Computed values

r2SCAN with spin–orbit coupling predicts that conduction electrons in BaSF [No. 12] has a (S²σ/τ)_max at room temperature of 12 ×10¹⁰ W/(m K² s), a (S²σ/τ)_max at T = 600 K of 20 ×10¹⁰ W/(m K² s) and a (S²σ/τ)_max at T = 900 K of 20 ×10¹⁰ W/(m K² s).
HSE06 with spin–orbit coupling predicts that holes in Ba2Ca2Sb2S [I4/mmm] has a (S²σ/τ)_max at room temperature of 5.8 ×10¹⁰ W/(m K² s), a (S²σ/τ)_max at T = 600 K of 14 ×10¹⁰ W/(m K² s) and a (S²σ/τ)_max at T = 900 K of 21 ×10¹⁰ W/(m K² s).
HSE06 with spin–orbit coupling gives conduction electrons in orthorhombic PdS2 [No. 61] a (S²σ/τ)_max at room temperature of 15 ×10¹⁰ W/(m K² s), a (S²σ/τ)_max at T = 600 K of 43 ×10¹⁰ W/(m K² s) and a (S²σ/τ)_max at T = 900 K of 66 ×10¹⁰ W/(m K² s).
HSE06 with spin–orbit coupling gives conduction electrons in wurtz-kesterite Ag2CdSnS4 a (S²σ/τ)_max at room temperature of 1.7 ×10¹⁰ W/(m K² s), a (S²σ/τ)_max at T = 600 K of 4.5 ×10¹⁰ W/(m K² s) and a (S²σ/τ)_max at T = 900 K of 8.0 ×10¹⁰ W/(m K² s).
HSE06 with spin–orbit coupling gives hole carriers in Cu2ZrTe3 [No. 12] a (S²σ/τ)_max at room temperature of 3.2 ×10¹⁰ W/(m K² s), a (S²σ/τ)_max at T = 600 K of 8.4 ×10¹⁰ W/(m K² s) and a (S²σ/τ)_max at T = 900 K of 16 ×10¹⁰ W/(m K² s).
r2SCAN with spin–orbit coupling predicts that conduction electrons in Sr3Ga2As4 [No. 15] (remark: The undoped crystal's own electrons and holes change the coefficient by 10 μV/K or more up to 10¹⁸ per cm³ at 900 K, and the second set's often at heavier doping and lower temperature too. Those values hang on the gap, and on giving electrons and holes the same relaxation time. r2SCAN usually makes a gap too narrow. HSE06 gives these bands a gap of 1.31 eV) has a max. power factor/τ (Seebeck magnitude ≥ 100 μV/K, T = 300 K) of 6.4 ×10¹⁰ W/(m K² s).
HSE06 with spin–orbit coupling gives conduction electrons in Ba3GeO5 [No. 140] a max. power factor/τ (Seebeck magnitude ≥ 100 μV/K, T = 300 K) of 2.6 ×10¹⁰ W/(m K² s).
HSE06 with spin–orbit coupling gives electrons in SrC2O2N2 [R3c] a (S²σ/τ)_max at room temperature of 13 ×10¹⁰ W/(m K² s), a (S²σ/τ)_max at T = 600 K of 14 ×10¹⁰ W/(m K² s) and a (S²σ/τ)_max at T = 900 K of 17 ×10¹⁰ W/(m K² s).